| formula | space group | functional | static dielectric constant ε0 | observed |
|---|---|---|---|---|
| YScIn2N4 | R3m | PBEsol | 45 | - |
| alpha-quartz silica | - | PBEsol | 5 | static permittivity 4.34 (quartz, single crystal, 290 to 295 K, at 30 MHz) |